Simulation summary

crystal & symmetry & case & method & remark & anisotropic component (A∥ − A_iso)/2 of the ⁹¹Zr hyperfine tensor [MHz] \\
\hline
monoclinic ZrO2 & P21/c & Ta on Zr's site next to interstitial O, charge 0, spin 1/2, about C1 symmetry, nucleus: Zr with 8 O at 2.08 to 2.36 Å, 2.11 Å from the atom with the most spin & DD-PBE0 on HSE06 geometries & this charge is never the stable one; the isotropic part lacks core polarization & 0.36 \\
HfZrO4 & Pc & F on O's site next to Si on Hf's site, polar orthorhombic phase, Hf and Zr in alternate (001) planes, charge 0, spin 1/2, on the O site with 2 Hf and 1 Zr at a mean 2.11 Å, about C1 symmetry, nucleus: Zr with 7 O at 2.10 to 2.29 Å, 3.3 Å from the atom with the most spin & PBEsol on HSE06 geometries & this charge is never the stable one; the isotropic part lacks core polarization & -1.02 \\